Calculated properties

compound  space group  functional  result
Rb3NaTiO4  P21/c  r²SCAN shifted to the HSE06 gap  refractive index at 589 nm (at 11° from c) 1.73; refractive index at 589 nm (along b) 1.73; refractive index at 589 nm (at 33° from a) 1.74
barium zinc aluminum fluoride (BaZnAlF7)  No. 14  r2SCAN  gap slope with pressure 49.1 meV/GPa; calculated gap slope with log volume -3.39 eV; calculated least direct gap slope with log volume -3.37 eV; hydrostatic bulk modulus 69.0 GPa
Zr3IrPt2Al3 intermetallic  No. 189  r2SCAN  states at the Fermi level 0.59 per eV per atom
hafnium tin carbide (Hf4SnC3)  No. 194  r2SCAN  states at the Fermi level 0.27 per eV per atom
Pd2Cu2Au3 intermetallic  No. 12  r2SCAN  mean Bader charge (Pd) -0.05 e; mean Bader charge (Cu) 0.35 e; mean Bader charge (Au) -0.20 e
Y3Mg3Rh2Ag intermetallic  No. 189  r2SCAN  mean Bader basin volume (Y) 17.1 Å³; mean Bader basin volume (Mg) 8.1 Å³; mean Bader basin volume (Rh) 38.0 Å³; mean Bader basin volume (Ag) 41.3 Å³
ZrCoAl3 intermetallic  No. 62  r2SCAN  formation energy -0.48 eV/atom
LaScS3  Pnma  r2SCAN  elastic constant (C11) 88.2 GPa; elastic constant (C12) 60.0 GPa; elastic constant (C13) 56.8 GPa; elastic constant (C22) 148 GPa; elastic constant (C23) 55.6 GPa; elastic constant (C33) 141 GPa
Tb3Ag3Ga8 intermetallic  No. 71  r2SCAN  mean Bader charge (Tb) 1.50 e; mean Bader charge (Ag) -0.43 e; mean Bader charge (Ga) -0.40 e
scandium indium oxide (Sc3InO)  No. 74  r2SCAN  states at the Fermi level per eV per atom of its element (Sc 3d) 0.67; states at the Fermi level per eV per atom of its element (In 5s) 0.015; states at the Fermi level per eV per atom of its element (In 5p) 0.17; states at the Fermi level per eV per atom of its element (O 2p) 0.022
Ta2AgZn  Cmm2  r2SCAN  shear modulus 48.4 GPa; Young's modulus 131 GPa; Poisson ratio 0.35; density 13.2 g/cm³; hydrostatic bulk modulus 147 GPa; universal anisotropy index 2.0
PdZn2Al intermetallic  No. 123  r2SCAN  states at the Fermi level 0.21 per eV per atom
barium palladium gallium germanide (Ba2Pd4Ga3Ge)  No. 115  r2SCAN  quadrupole coupling size (Ge) 34.0 MHz; highest NQR line (Ge) 5.67 MHz
C19H14Cl3N2ORh  No. 2  r²SCAN+rVV10  formation energy -0.10 eV/atom
RaC2O4·H2O  No. 12  r2SCAN  electron effective mass 2.80 m_e
Fe6O5F7  No. 5  r²SCAN+U  magnetic moment 0.06 μB/atom